{"formula": "RhRuCa₂O₆", "sg": "C2/m", "xc": "SevenNet-0 (machine-learned potential)", "lowest optical phonon at the zone centre (negative if imaginary) [cm⁻¹]": 94.04}
{"formula": "Si₃CSn₂", "sg": "Cm", "case": "(010) slab, 3.8 Å thick film", "xc": "HSE06 hybrid DFT", "remark": "doubtful: it includes the strain energy of another functional's geometry", "surface energy [J/m2]": 0.8}
{"formula": "perovskite InBiO₃", "sg": "Pna2₁", "case": "(010) slab, 8.4 Å thick film", "xc": "r2SCAN meta-GGA", "computed smallest direct gap [eV]": 3.087}
{"formula": "PtRhFe₄", "sg": "F4̄3m", "case": "neutral Rh on the Pt site (RhPt), 24-atom supercell, referenced to the pure elements", "xc": "revTPSS", "remark": "doubtful: it includes the strain energy of another functional's geometry", "formation energy [eV]": 0.7}
{"formula": "Sn3Ge2Si2", "sg": "P1", "case": "As substituting for Si (next to 3 Ge and 1 Si), 1 in 8", "xc": "HSE06 hybrid DFT", "remark": "doubtful", "substitution energy [eV]": 0.4}
{"formula": "Al₂Ni₂PtRu", "sg": "P4mm", "xc": "HSE06 hybrid DFT", "density of states within about 0.2 eV of the Fermi level [states/eV per atom]": 0.554}
{"formula": "PtV₂Mn₃C₂", "sg": "Cm", "xc": "DFT-LDA", "computed band gap [eV]": 0.0}
{"formula": "Cd₃Pb₄S₅Te₂", "sg": "P1", "case": "neutral Cd-site vacancy (VCd) (site 3 of 3), 28-atom supercell, referenced to the pure elements", "xc": "r2SCAN meta-GGA", "remark": "doubtful: it includes the strain energy of another functional's geometry", "formation energy [eV]": 2.1}